formula	functional	result
pseudomorphic Al film on Nb(100)	r²SCAN+rVV10	film strain from lattice mismatch, own FCC (100) reference (+ = tensile, − = compressive) 16.8 %; film strain from lattice misfit, bcc (100) at the same volume per atom as the unstrained state (positive for tension) 4.0 %
pseudomorphic Au film on Ru(0001)	r²SCAN+rVV10	film strain from lattice mismatch, own FCC (111) reference (+ = tensile, − = compressive) -7.0 %
pseudomorphic Zn film on Nb(100)	r²SCAN+rVV10	film strain from lattice misfit, bcc (100) at the same volume per atom as the unstrained state (positive for tension) 7.9 %
pseudomorphic Pb on Mo(100)	r²SCAN+rVV10	film strain from lattice mismatch, own FCC (100) reference (+ = tensile, − = compressive) -10.3 %
coherent epitaxial Co layer on clean TiC(100)	r²SCAN+rVV10	film strain from lattice misfit, bcc (100) at the same volume per atom as the unstrained state (positive for tension) 10.6 %
pseudomorphic Ti film on Pd(100)	r²SCAN+rVV10	lattice mismatch strain of the film against fcc (100) at the same volume per atom (positive if the film is stretched) -5.0 %
pseudomorphic Zn film on Cu(110)	r²SCAN+rVV10	lattice mismatch strain of the film against fcc (110) at the same volume per atom (positive if the film is stretched) -7.4 %
pseudomorphic Cu on Ni(111)	r²SCAN+rVV10	film strain from lattice mismatch, own FCC (111) reference (+ = tensile, − = compressive) -2.7 %
pseudomorphic Ir film on Pd(100)	r²SCAN+rVV10	film strain from lattice mismatch, own FCC (100) reference (+ = tensile, − = compressive) 1.5 %
coherent epitaxial Os layer on clean TiN(100)	r²SCAN+rVV10	film strain from lattice misfit, bcc (100) at the same volume per atom as the unstrained state (positive for tension) -1.4 %
pseudomorphic Ni film on Au(110)	r²SCAN+rVV10	film strain from lattice mismatch, own FCC (110) reference (+ = tensile, − = compressive) 18.3 %
pseudomorphic Mg on bare TaC(100)	r²SCAN+rVV10	lattice mismatch strain of the film against fcc (100) at the same volume per atom (positive if the film is stretched) -0.6 %
pseudomorphic Pb film on Mg(0001)	r²SCAN+rVV10	film strain from lattice mismatch, own FCC (111) reference (+ = tensile, − = compressive) -9.3 %
pseudomorphic Fe film on Au(110)	r²SCAN+rVV10	lattice mismatch strain of the film against fcc (110) at the same volume per atom (positive if the film is stretched) 14.0 %
pseudomorphic Pd film on Re(0001)	r²SCAN+rVV10	film strain from lattice mismatch, own FCC (111) reference (+ = tensile, − = compressive) 0.0 %
pseudomorphic Zn on Ir(100)	r²SCAN+rVV10	lattice mismatch strain of the film against fcc (100) at the same volume per atom (positive if the film is stretched) -0.3 %
nickel film strained to the in-plane lattice constant of bare, tungsten-terminated WC(0001)	r²SCAN+rVV10	film strain from lattice mismatch, own FCC (111) reference (+ = tensile, − = compressive) 18.6 %
pseudomorphic Ag film on W(100)	r²SCAN+rVV10	film strain from lattice mismatch, own FCC (100) reference (+ = tensile, − = compressive) 9.7 %; film strain from lattice misfit, bcc (100) at the same volume per atom as the unstrained state (positive for tension) -2.3 %
pseudomorphic Cu film on Mo(100)	r²SCAN+rVV10	film strain from lattice mismatch, own FCC (100) reference (+ = tensile, − = compressive) 24.8 %; film strain from lattice misfit, bcc (100) at the same volume per atom as the unstrained state (positive for tension) 11.2 %
pseudomorphic Pt film on Zn(0001)	r²SCAN+rVV10	film strain from lattice mismatch, own FCC (111) reference (+ = tensile, − = compressive) -6.5 %
pseudomorphic Cu on monolayer h-BN	r²SCAN+rVV10	film strain from lattice mismatch, own FCC (111) reference (+ = tensile, − = compressive) -0.7 %
coherent epitaxial Nb layer on clean TiN(100)	r²SCAN+rVV10	in-plane biaxial strain relative to the film's own bulk bcc (100) (positive = tensile) -9.3 %; lattice mismatch strain of the film against fcc (100) at the same volume per atom (positive if the film is stretched) 1.8 %
coherently strained Pt film on a MoS2 monolayer	r²SCAN+rVV10	film strain from lattice mismatch, own FCC (111) reference (+ = tensile, − = compressive) 14.3 %
pseudomorphic Zr film on Ti(0001)	r²SCAN+rVV10	biaxial misfit strain relative to the film's own hcp (0001) plane (tensile positive) -9.5 %
pseudomorphic Rh film on Pd(111)	r²SCAN+rVV10	film strain from lattice mismatch, own FCC (111) reference (+ = tensile, − = compressive) 2.7 %
pseudomorphic Nb film on Rh(100)	r²SCAN+rVV10	in-plane biaxial strain relative to the film's own bulk bcc (100) (positive = tensile) -18.7 %; lattice mismatch strain of the film against fcc (100) at the same volume per atom (positive if the film is stretched) -8.7 %
pseudomorphic silver on the bare (100) face of cubic-phase TaN	r²SCAN+rVV10	film strain from lattice mismatch, own FCC (100) reference (+ = tensile, − = compressive) 7.6 %; film strain from lattice misfit, bcc (100) at the same volume per atom as the unstrained state (positive for tension) -4.1 %
pseudomorphic Al film on Rh(111)	r²SCAN+rVV10	film strain from lattice mismatch, own FCC (111) reference (+ = tensile, − = compressive) -5.0 %
pseudomorphic Os film on Ir(100)	r²SCAN+rVV10	lattice mismatch strain of the film against fcc (100) at the same volume per atom (positive if the film is stretched) 0.4 %
pseudomorphic Cu film on Al(110)	r²SCAN+rVV10	film strain from lattice mismatch, own FCC (110) reference (+ = tensile, − = compressive) 12.0 %
pseudomorphic Zn film on Al(110)	r²SCAN+rVV10	lattice mismatch strain of the film against fcc (110) at the same volume per atom (positive if the film is stretched) 3.7 %
pseudomorphic Co on bare WC(0001), ending in W	r²SCAN+rVV10	biaxial misfit strain relative to the film's own hcp (0001) plane (tensile positive) 18.0 %